compound  symmetry  case  functional  remark  result
bixbyite In2O3  Ia-3  interstitial O, net spin 1 μB at charge +1 and 0 μB at charge 0  hybrid DFT (HSE06)  from an extrapolated curve; such barriers missed their lab check, and real ones can be far lower  activation barrier for capture of an electron at charge +1, Marcus model 0.01 eV
chlorine-terminated silicon (111) surface (one Cl per topmost atom) after replacing 5.2 chlorine atoms per square nanometer with fluorine  -  recoil ejection of F from the surface, outward normal impulse on the fluorine atom, bound to 1 surface silicon atom and recessed 0.45 Å from the highest atom, 1.15 nm² simulation cell at 0 K  HSE06 on r²SCAN geometries  the same calculation in r2SCAN missed its lab check on differences between elements' cohesive energies  energy required to fully detach neutral F without re-optimisation of any atomic positions 5.60 eV
bare, unpassivated (001) surface of the monoclinic polymorph of HfO$_2$  -  surface Hf atom (bonded to 6 O; 0.9 Å below the adsorbate-free surface's top heavy atom) beside reacted MeOH (split into CH3O (on Hf) and H (on O)), adsorbed at an areal density of 0.95/nm²  HSE06 ΔSCF on r²SCAN+rVV10 geometries  its lab check passed, but had no case like this; the surface is metastable, as it has a lower form; its calibration, in a metal, may not carry over; other products may be lower; less sure for a transition metal in a compound  Hf 4f7/2 XPS binding energy referred to the vacuum level of the surface before adsorption and calibrated to a single measured peak 22.22 eV
N-adatom-decorated AlN(0001)-(2×2) covered with H apart from the reacting site  -  reaction Cl* + H* → HCl(g) (recombinative desorption) at an adatom and the nearest rest atom (N-H and Al-Cl), 1.00 nm² supercell  HSE06-D3(BJ)//r²SCAN+rVV10  r2SCAN+rVV10 missed its lab check on barriers; no saddle was found  activation energy E$_a$ 5.01 eV
a-InGaZnO$_4$ cooled at a rate of 270 × 10¹² K/s  -  O atom (bonded to 2 In, 1 Ga and 1 Zn; to 2 In and 1 Ga without the defect; 2.97 Å from the defect) at interstitial H (charge -1; as H on metal; nearest metals Ga at 1.5 Å, Zn at 2.5 Å, In at 2.6 Å, Zn at 2.9 Å and In at 3.3 Å)  HSE06 on r²SCAN geometries  such values missed their lab check; a learned potential made the glass; usually not the lowest form at this charge  ¹⁷O quadrupolar coupling constant C_Q 2.80 MHz
tetragonal NbAs  I4$_1$md  free-standing (001) slab, 1.77 nm thick,, 12 atomic layers thick, inequivalent surfaces, Nb-terminated top covered by an ordered nitrogen overlayer at 8.3 atoms nm⁻²  PBEsol + non-self-consistent spin-orbit coupling on rescaled r²SCAN geometries  -  DOS at E$_F$ per conductor atom 0.370 states/(eV atom)
Ir_3 cluster on the clean MgO(100) surface  -  most favorable adsorption geometry found, cluster unreacted with the surface  r²SCAN+rVV10  this method missed its lab check  energy released per atom when isolated adatoms aggregate into the cluster (positive if exothermic) 1.97 eV; energy to remove one atom from the cluster as an isolated adatom 3.41 eV; energy per atom above the bulk-metal reference 3.53 eV; per-atom atomisation energy of the adsorbed cluster into gas-phase atoms, leaving the clean slab 4.05 eV
NH-terminated TiN(111) (a full NH monolayer on the sites of the next N layer)  -  bis(ethylcyclopentadienyl)ruthenium adsorbed, surface cell area 0.93 nm²  RPBE//r²SCAN+rVV10  not checked against measurements  adsorption energy of the intact molecule, negative when bound 0.44 eV
clean (111) surface of platinum  -  reaction MoCl5 → MoCl4* + Cl* at a full inhibitor layer of trimethoxy(propyl)silane (bound by Si(nPr)(OMe)3 → SiC6H15O3* + ½ H2; 1.8 per nm²), less one molecule per cell,, surface cell area 1.67 nm²  r²SCAN+rVV10  not checked against measurements  energy of the transition state with respect to the separated reactants -3.49 eV; energy barrier with respect to the adsorbed state 0.20 eV; shift of the transition-state energy by the inhibitor, inhibited less uninhibited surface, each at its best site -0.39 eV; reaction energy before product desorption, relative to the separated reactants -3.69 eV
NaCl  Fm-3m  (210) surface, 16.3 Å slab, relaxed in the 1×1 cell, cut between atomic planes 1.25 Å apart, with Na and Cl outermost on both sides  DFT (r2SCAN)  may be a surface state  energy to raise an electron from the highest filled state to the vacuum level 6.95 eV
gaseous OsO3F2⁺  -  doublet, cation of: difluorotrioxoosmium  ωB97X-D3(BJ)  -  length of the shortest bond between central Os and ligand O 1.638 Å; maximum centre-to-ligand Os–O distance 1.810 Å; length of the shortest bond between central Os and ligand F 1.815 Å; maximum centre-to-ligand Os–F distance 1.833 Å; ∠F–Os–F 82 degrees; narrowest F–Os–O angle 80 degrees
amorphous InGaZnO_x (In/Ga/Zn molar ratio 4/1/1)  -  O atom (bonded to 3 In and 1 Zn; 3.89 Å from the defect) at interstitial H (charge -1; as a hydroxyl; nearest metals In at 2.4 Å, In at 2.5 Å, In at 2.8 Å, In at 2.9 Å and In at 2.9 Å)  DFT (r2SCAN)  such values missed their lab check; a learned potential made the glass; it may ionize in a larger cell; metals trap two of the electrons, and in HSE06 such forms are almost never as stable as charge +1; includes a lasting rearrangement of the glass  ¹⁷O quadrupolar coupling constant C_Q -2.68 MHz; quadrupolar asymmetry parameter η$_Q$ 0.68
wurtzite GaN  P6$_3$mc  Ti interstitial ($\mathrm{Ti_{i}}$), total magnetic moment 0 μB for q = +4 and 1 μB for q = +3  DFT (r2SCAN)  -  offset ΔQ of the potential energy curve minima for charge states +4 and +3 2.00 amu^½ Å; largest single-atom relaxation between charge states +4 and +3 0.18 Å
hydroxylated monoclinic ZrO2(-111), with 4.5 bridging OH per nm²  -  reaction O-H* + Zr(NMe2)4 → O-Zr(NMe2)3* + HNMe2 (Zr(NMe2)4 = tetrakis(dimethylamido)zirconium) at a full inhibitor layer of (dimethylamino)trimethylsilane (bound by SiMe3(NMe2) + H* → SiC3H9* + C2H7N; 3.0 per nm²), less one molecule per cell,, 1.33 nm² cell  r²SCAN+rVV10  not checked against measurements; a higher saddle may lie on the way; an unconfirmed saddle  energy of the transition state with respect to the separated reactants -0.72 eV; energy barrier with respect to the adsorbed state 0.50 eV; shift of the transition-state energy by the inhibitor, inhibited less uninhibited surface, each at its best site 1.87 eV
alpha-quartz SiO$_2$  P3$_2$21  C interstitial ($\mathrm{C_{i}}$), total magnetic moment 0 μB for q = 0 and 1 μB for q = -1  hybrid DFT (HSE06)  such energies were too low in their lab check  vertical emission energy for recombination of a conduction band electron with the defect in charge state 0 0.47 eV; vertical photoionisation energy for electron release from charge state -1 4.36 eV; vertical emission energy for radiative capture of a hole by the defect in charge state -1 3.46 eV; E$_{opt}$ (vertical), hole photoionization to the valence band from charge 0 7.35 eV
two CsCl-type NiAl(110) crystals separated by 7 atomic planes of rock-salt TaN(111) with N termination  -  layers given from bottom to top, coincidence supercell of 8:11:8 surface cells, strain ≤ 2.4%, close-packed directions rotated by 8° then 8° from one crystal to the next  RPBE  the same calculation in r2SCAN missed its lab check; an idealized interface; a lower structure may exist  adhesive work between TaN and the NiAl above it 0.74 J m-2
gas-phase EI fragmentation pathway MoF$_5$Cl + e⁻ → MoF$_4$Cl + F⁺ + 2e⁻  -  -  PBE0-D3(BJ)//ωB97X-D3(BJ)  not checked against measurements  thermodynamic threshold energy at 0 K 20.73 eV
hexagonal Hf$_5$NiSb$_3$  P6$_3$/mcm  r²SCAN geometry  hybrid DFT (HSE06)  -  mean Fermi velocity v$_F$ 4.62 ×10⁵ m/s
splitting of a free SiCl$_2$(OH$_2$) molecule into neutral SiCl(OH$_2$) and Cl fragments  -  -  B2GP-PLYP-D3(BJ)//ωB97X-D3(BJ)  not checked against measurements  bond strength (BDE, 0 K) 4.40 eV
gaseous CH2CHO⁺  -  singlet, rearranged, cation of: vinoxy radical  ωB97X-D3(BJ)  -  net Hirshfeld charge on the O atom 0.06 e
silicon dangling bond with three carbon back bonds near the interface between SiO$_2$ and the polar surfaces of 4H-SiC  -  0.8 Å into the 4H-SiC from interface 1, the Si face, (0001), of 4H-SiC against SiO2, total charge 0, reaction: Si• + HF → Si-F + H  r²SCAN+rVV10  one path at one site in one model; the released atom ends up bonded, not free; more than one step, with one saddle converged; not checked against measurements  energy of the transition state with respect to the neutral dangling bond plus free HF 0.54 eV
RbAu3Ga2  Pnma  r2SCAN structure, axes b < c < a  LAK  -  G/A (ballistic) across (001) 0.162 ×10¹⁵ S/m²; G/A (ballistic) across (100) 0.207 ×10¹⁵ S/m²; G/A (ballistic) across (010) 0.318 ×10¹⁵ S/m²; G/A (ballistic) across (110) 0.311 ×10¹⁵ S/m²; G/A (ballistic) across (101) 0.175 ×10¹⁵ S/m²; G/A (ballistic) across (011) 0.267 ×10¹⁵ S/m²
3C-SiC (space group F-43m) doped with 1.5×10²¹ cm⁻³ As occupying 3.12% of the C sites  -  periodic dopants in the neutral charge state, lattice vectors of the r2SCAN-relaxed undoped host, spin-orbit effects omitted  LAK on r²SCAN geometries  not checked against measurements  dopant-induced VB edge shift (host-core reference) 0.061 eV; VBM spectral weight 91 %; fraction of the valence band edge state on arsenic 7.4 %; conduction-band shift ΔE$_c$ relative to the undoped crystal, aligned at the host cores -0.155 eV; spectral weight retained by the conduction band edge 99 %; fraction of the conduction band edge state on arsenic 2.4 %
amorphous In-Ga-Zn oxide (In:Ga:Zn = 1:1:2)  -  nearest metal to an H on metal at an O vacancy holding two H (charge 0)  HSE06 on r²SCAN geometries  such values missed their lab check; a learned potential made the glass; some sites include a lasting rearrangement of the glass  average absolute value of e²qQ/h (C_Q) for ⁶⁷Zn at 4 such sites occupied by zinc 19.3 MHz; minimum magnitude of the ⁶⁷Zn quadrupolar coupling constant C_Q over 4 sites where that atom is Zn 13.2 MHz; 4-site maximum of the magnitude of C_Q = eQV_zz/h for Zn-67 where the atom in question is Zn 34.0 MHz; 1σ dispersion in the magnitude of C_Q (e²qQ/h) for ⁶⁷Zn over 4 zinc sites 9.9 MHz
[ZnCl$_3$(OH)]²⁻ dianion in the aqueous phase  -  tetrahedral geometry, singlet state  B3LYP-D4/C-PCM with no outer waters  -  O–H distance for the bond involving the most positive hydrogen atom 0.968 Å; zero-point energy correction 37.5 kJ mol⁻¹; zinc coordination number (CN) 4
gaseous CoI(CO)3  -  name: tricarbonyliodocobalt  ωB97M-V without VV10//ωB97X-D3(BJ)  not checked against measurements; a ground state's spin is unsure  isotropic static electronic polarizability 16.5 Å^3
hexagonal Ru  P6$_3$/mmc  free-standing (0001) slab, 2.99 nm thick,, number of atomic layers N = 14  RPBE on rescaled r²SCAN geometries  -  electronic density of states at the Fermi energy, N(E$_F$) 1.01 states/(eV atom)
gas-phase abstraction pathway from NbF$_5$ + CH$_3$ to NbF$_4$ + CH$_3$F  -  -  r²SCAN-D4//ωB97X-D3(BJ)  the same calculation in ωB97M-V missed its lab check on transition metals' reaction enthalpies  ΔH of reaction at 298 K 95.2 kJ mol⁻¹
single Co atom on freestanding 1H-WSe$_2$ monolayer with two adjacent Se column vacancies (four Se atoms missing)  -  -  RPBE on r²SCAN+rVV10 geometries  not checked against measurements; assumes that the spin changes freely; leaving the opening costs more  penetration barrier through the sheet from the landing site 0.76 eV
hydroxylated anatase TiO2(001), with 4.7 terminal OH per nm², after replacing 1.6 OH per nm² by Br  -  1.28 nm² cell  rev-vdW-DF2//r²SCAN+rVV10  a rebuilt layer, which a real surface needn't reach  modification-induced vacuum level shift, measured against the potential deep inside the slab 0.20 eV
SF$_6$/NiSi(010) adsorption system, bare substrate, Pnma axes with b < a and b < c  -  coverage 0.89 per nm², reacted: split into SF3 (on Ni) and 3 × F (on Si), 3 S-F bonds opened  r²SCAN+rVV10  not checked against measurements; the thin slab distorts; the surface is metastable, as it has a lower form; other products may be lower  reactive chemisorption energy, gas-phase reference (negative = exothermic) -7.09 eV
N-doped Pca2₁ HfO$_2$ with N substituting on 6.25% of the anion sublattice and compensating O vacancies on 3.12% of O sites  -  free of stress, Hf$_{32}$O$_{58}$N$_4$ per cell, coherent 180° polarization switching through the tetragonal (t) phase  HSE06 on r²SCAN+rVV10 geometries  not checked against measurements; the tetragonal structure is distorted  switching barrier E$_b$ 31.2 meV per formula unit